DFT results

PBE0-D3(BJ) gives the gas-phase reaction Y(NH2)3 → Y(NH2)2 + NH2 a d(Y-N) to the leaving ligand in the reactant of 2.150 Å, a total Mayer-Wiberg bond order to the leaving ligand of 0.96, a relaxed force constant of the breaking bond of 230 N/m, a q_Bader(leaving ligand) in the reactant of -0.72 e and an electronic dissociation energy to frozen fragments of 405 kJ/mol.
PBE0-D3(BJ) predicts that the gas-phase reaction YCp2(NH2) → YCp2 + NH2 has a d(Y-N) to the leaving ligand in the reactant of 2.149 Å, a total Mayer-Wiberg bond order to the leaving ligand of 1.00, a relaxed force constant of the breaking bond of 231 N/m, a q_Bader(leaving ligand) in the reactant of -0.69 e and an electronic dissociation energy to frozen fragments of 420 kJ/mol.